Simulation summary

Pd
functional: GFN1-xTB (tight binding)
shear modulus (Hill average): 8.16 GPa
Young's modulus (Hill average): 24.04 GPa
elastic constant C11: 151.6 GPa
elastic constant C12: 149.2 GPa
elastic constant C44: 21.65 GPa
Poisson's ratio (Hill average): 0.473
lab value: shear modulus 43 GPa (polycrystal, coarse-grained, fully dense), Young's modulus 117 GPa (99.5% purity), C11 224 GPa (single crystal, 298 K), C12 173 GPa (fcc), C44 71.7 GPa (single crystal), Poisson's ratio 0.393 (polycrystal, static optical interferometry)

K2Ca2AsSb (P4mm)
functional: DFT (PBE)
shear modulus (Hill average): 10.14 GPa
Young's modulus (Hill average): 26.02 GPa
elastic constant C11: 41.07 GPa
elastic constant C12: 3.81 GPa
elastic constant C13: 14.36 GPa

In2AlAs3 (I-4m2)
functional: PBE+D3(BJ)
shear modulus (Hill average): 29.83 GPa
Young's modulus (Hill average): 76.65 GPa
elastic constant C11: 106.6 GPa
elastic constant C12: 26.17 GPa
elastic constant C13: 46.13 GPa

VNbC2 (P-6m2)
functional: PET-OMat-S (machine-learned potential)
shear modulus (Hill average): 120.0 GPa
Young's modulus (Hill average): 316.5 GPa
elastic constant C11: 471.3 GPa
elastic constant C12: 195.6 GPa
elastic constant C13: 156.1 GPa
elastic constant C33: 690.8 GPa

RbNbF3 (Pm-3m)
functional: MACE-MPA-0 (machine-learned potential)
shear modulus (Hill average): 14.81 GPa
Young's modulus (Hill average): 41.47 GPa
elastic constant C11: 120.3 GPa
elastic constant C12: 44.12 GPa
elastic constant C44: 6.89 GPa
Poisson's ratio (Hill average): 0.401

BaPbRu2O6 (P4/mmm)
functional: MACE-MPA-0 (machine-learned potential)
shear modulus (Hill average): 55.67 GPa
Young's modulus (Hill average): 150.0 GPa
elastic constant C11: 210.9 GPa
elastic constant C12: 134.3 GPa
elastic constant C13: 139.0 GPa
elastic constant C33: 232.2 GPa

Pt2GeSi (Pmn2_1)
functional: MACE-MPA-0 (machine-learned potential)
shear modulus (Hill average): 53.76 GPa
Young's modulus (Hill average): 145.9 GPa

Fe3Co4Ni2Ge3 (P-3m1)
functional: PET-OMat-S (machine-learned potential)
shear modulus (Hill average): 27.02 GPa
Young's modulus (Hill average): 76.72 GPa
elastic constant C11: 247.1 GPa
elastic constant C12: 128.6 GPa
elastic constant C13: 100.8 GPa
elastic constant C33: 281.6 GPa

wurtzite SiGe
functional: GFN1-xTB (tight binding)
shear modulus (Hill average): 38.12 GPa
Young's modulus (Hill average): 97.92 GPa
energy relative to the Pmm2 structure: 26.96 meV/atom
Poisson's ratio (Hill average): 0.284
Vickers hardness (empirical estimate): 5.757 GPa

Fe2MnPd2Ni3 (Pmm2)
functional: PET-OMat-S (machine-learned potential)
remark: not the ground state
shear modulus (Hill average): 67.18 GPa
Young's modulus (Hill average): 176.7 GPa

Cd3PBi (Cmme)
functional: PET-OMat-S (machine-learned potential)
shear modulus (Hill average): 10.76 GPa
Young's modulus (Hill average): 29.48 GPa

zinc-blende LiCl
functional: DFT (PBEsol)
shear modulus (Hill average): 8.02 GPa
Young's modulus (Hill average): 21.80 GPa
elastic constant C11: 31.28 GPa
elastic constant C12: 22.93 GPa
elastic constant C44: 12.40 GPa
lab value: LiCl (NaCl structure, Fm-3m): Young's modulus 47.97 GPa (polycrystal, 298 K, Voigt-Reuss-Hill average of single-crystal constants, from single-crystal elastic constants); LiCl (rock salt, Fm-3m): shear modulus 20.04 GPa (300 K, Hill average of single-crystal constants, ultrasonic pulse)